Formula, Symmetry, Case, Theory, Remark, Isotropic component of the aluminum-27 hyperfine interaction [MHz], ²⁷Al anisotropic hyperfine constant b (A∥ = a + 2b) [MHz]
α-Al2O3, R-3c, "C on O's site next to Si on Al's site, charge 0, spin 1/2, about C1 symmetry, nucleus: Al with 5 O at 1.87 to 2.05 Å and 1 C at 2.04 Å, 2.04 Å from the atom with the most spin", PBEsol on HSE06 geometries, the isotropic part lacks core polarization, 67.0, 6.92